First-principles data

## bare amorphous InGaZnO4, C atom (bonded to 3 H and Zn) of intact adsorbed ZnMe2, coverage 0.86 per nm²
PBEsol ΔSCF on r²SCAN+rVV10 geometries results
remark: not checked against measurements; one small patch, and a learned potential made the glass; at best metastable, as a reacted form is lower
core-level C 1s binding-energy shift (relative to C bonded to 3 H and Zn in gaseous ZnMe2): -0.49 eV